formula, space group, system, functional, remark, result
PdAl, "P2_13, #198", ideal stoichiometry, r2SCAN + transition-state theory with r2SCAN vibrations, this method missed its lab check on diffusion in compounds, "activation energy for net-transport (not tracer) diffusion of Pd at 300 °C 3.64 eV; base-10 logarithm of the net-transport diffusion coefficient of palladium, as distinct from its tracer value, in cm²/s at 100 °C -49.2; base-10 logarithm of the net-transport diffusion coefficient of palladium, as distinct from its tracer value, in cm²/s at 300 °C -32.1; base-10 logarithm of the net-transport diffusion coefficient of palladium, as distinct from its tracer value, in cm²/s at 400 °C -27.3; D0 of Pd for net transport (not tracer diffusion) 0.8 cm²/s; ΔV* for Pd diffusion (net transport, not tracer) 1.12 atomic volumes"
Pd2Si, "P-62m, #189", "off-stoichiometric, +0.2 at.% Pd", r2SCAN + transition-state theory with r2SCAN vibrations, "this method missed its lab check on diffusion in compounds; the crystal distorts easily, so it may depend on the cell; a lower path may exist", "Ea of Pd net-transport diffusivity (not tracer) at 300 °C, ⊥ c 0.44 eV; activation volume of the non-tracer, net-transport diffusivity of Pd within the ab plane 0.11 atomic volumes"
Pd2Al3, "P-3m1, #164", "off-stoichiometric, +0.2 at.% Pd", r2SCAN + transition-state theory with r2SCAN vibrations, this method missed its lab check on diffusion in compounds; a lower path may exist, "Ea of Pd net-transport diffusivity (not tracer) at 300 °C, ⊥ c 2.21 eV; common logarithm of the basal-plane net-transport diffusivity (not the tracer value) of palladium in cm²/s at 100 °C -32.5; common logarithm of the basal-plane net-transport diffusivity (not the tracer value) of palladium in cm²/s at 300 °C -22.1; common logarithm of the basal-plane net-transport diffusivity (not the tracer value) of palladium in cm²/s at 400 °C -19.2; pre-exponential factor of the net-transport (non-tracer) diffusion coefficient of Pd in the basal plane 0.002 cm²/s; activation volume of the non-tracer, net-transport diffusivity of Pd within the ab plane 0.24 atomic volumes"